At the DD-PBE0 on HSE06 geometries level, Hg on Ge's site in rutile GeO2 in P42/mnm (charge -1, spin 1/2, about D2h symmetry, nucleus: Ge with 6 O at 1.83 to 1.94 Å, 2.93 Å from the atom with the most spin, mean of 2 alike) shows a ⁷³Ge quadrupolar coupling constant of -30.6 MHz and a ∫(ρ↑ − ρ↓) dV over the atom's Voronoi cell of -0.002 electrons.